Computed values

Q: What does rev-vdW-DF2 give for the band of the Si-O stretch of OH bonded to Si (mixed with the antisymmetric Si-O stretch of O bonded to two Si; the lower in wavenumber of 2 such; one mode per cell) at the reacting site after the step O-H* + O-Si(nPr)Cl2* → (O)2Si(nPr)Cl* + HCl (earlier: Si(nPr)Cl3 binds at O-H and loses Cl as HCl) on a-SiO2 (4.1 OH/nm²) (1.5 nm² cell) (remark: such values missed their lab check in r2SCAN+rVV10; one small patch, and a learned potential made the glass; the product may have lower forms)?
A: The harmonic frequency is 950 cm^-1.

Task: estimate the r2SCAN result for a carbon–bismuth defect pair (C_Ge–Bi_Ge) in diamond-cubic germanium (at the measured lattice, charge +1, C3v symmetry, local vibrational mode: the highest of 2, 2-fold degenerate).
Answer: harmonic vibrational frequency 528 cm^-1, vibrational wavenumber in the harmonic approximation using a cell with 64 sites and a single k point 539 cm^-1 and harmonic LVM frequency (defect carbon as ¹³C instead of ¹²C) 509 cm^-1

Q: What does r2SCAN+rVV10 give for the band of the symmetric Si-H stretch of SiH2 bonded to two Si (one mode per cell) at the reacting site after the step Si2H6(g) → Si2H5* + H* (at two neighbouring top atoms (bare Si and bare Si)) on Si(111) covered with hydrogen except at the reacting site (1.2 nm² cell) (remark: the product may have lower forms)?
A: The harmonic frequency is 2173 cm^-1, the anharmonic vibrational frequency in the Morse approximation is 2096 cm^-1 and the harmonic wavenumber with deuterium substituted for hydrogen is 1555 cm^-1.

Q: What does PBEsol give for the band of the antisymmetric Hf-O stretch of O bonded to three Hf and Ru (the higher in wavenumber of 2 such; one mode per cell) at the reacting site after the step O-H* + RuCp2 → O-Ru(C5H5)* + CpH on hydroxylated monoclinic HfO2(-111), with 2.3 terminal OH and 2.3 bridging OH per nm² (1.3 nm² cell) (remark: such values missed their lab check in r2SCAN+rVV10; the product may have lower forms; less sure, as it couples to atoms that were held)?
A: The harmonic frequency is 585 cm^-1.